Simulation summary

compound	space group	theory	result
O7P4	P2_1/c	r2SCAN+rVV10	electron DOS mass mde 2.5 mₑ; effective conduction band density of states (300 K) 9.7e+19 cm^-3; gap to the next-higher conduction band 0.02 eV; effective mass (holes) 2.6 mₑ; mh* (DOS) 3.2 mₑ; effective DOS Nv (T = 300 K) 1.5e+20 cm^-3
LaN4NdPr2	P2/m	DFT-r2SCAN	electron DOS mass mde 0.40 mₑ; effective conduction band density of states (300 K) 6.4e+18 cm^-3; gap to the next-higher conduction band 0.00 eV; effective mass (holes) 0.40 mₑ; mh* (DOS) 0.83 mₑ; effective DOS Nv (T = 300 K) 1.9e+19 cm^-3
Ag2MgCoF6	P21/c	r2SCAN+U	electron DOS mass mde 0.48 mₑ; effective conduction band density of states (300 K) 8.4e+18 cm^-3; energy offset of the next same-spin conduction band 1.57 eV; effective mass (holes) 37 mₑ; mh* (DOS) 22 mₑ; effective DOS Nv (T = 300 K) 2.5e+21 cm^-3
Pt4Sb4Ti2Zr	I-42m	DFT-r2SCAN	electron DOS mass mde 1.0 mₑ; effective conduction band density of states (300 K) 2.6e+19 cm^-3; gap to the next-higher conduction band 0.19 eV; effective mass (holes) 1.1 mₑ; mh* (DOS) 3.2 mₑ; effective DOS Nv (T = 300 K) 1.4e+20 cm^-3
Al2Bi2Cs2O7	P-3m1	DFT-r2SCAN	electron DOS mass mde 1.3 mₑ; effective conduction band density of states (300 K) 3.6e+19 cm^-3; gap to the next-higher conduction band 1.03 eV; effective mass (holes) 2.5 mₑ; mh* (DOS) 5.0 mₑ; effective DOS Nv (T = 300 K) 2.8e+20 cm^-3
Fr4NpO5	I4	r2SCAN+rVV10	electron DOS mass mde 16 mₑ; effective conduction band density of states (300 K) 1.6e+21 cm^-3; energy offset of the next same-spin conduction band 0.49 eV; mh* (DOS) 26 mₑ; effective DOS Nv (T = 300 K) 3.4e+21 cm^-3; spacing between the uppermost valence band and the next one of like spin 0.57 eV
F6LiRu	R-3	DFT-r2SCAN	electron DOS mass mde 15 mₑ; effective conduction band density of states (300 K) 1.5e+21 cm^-3; energy offset of the next same-spin conduction band 0.00 eV; effective mass (holes) 6.7 mₑ; mh* (DOS) 7.2 mₑ; effective DOS Nv (T = 300 K) 4.9e+20 cm^-3
CsO8S2Y	P-3	DFT-r2SCAN	electron DOS mass mde 1.7 mₑ; effective conduction band density of states (300 K) 5.6e+19 cm^-3; gap to the next-higher conduction band 0.12 eV; effective mass (holes) 11 mₑ; mh* (DOS) 19 mₑ; effective DOS Nv (T = 300 K) 2.1e+21 cm^-3